Computed values

Q: What does r2SCAN+rVV10 give for a neutral tellurium vacancy defect in triclinic SbTe₂F₆ (P1̄, no. 2) (under tellurium-rich conditions)?
A: The energy of formation is 1.04 eV.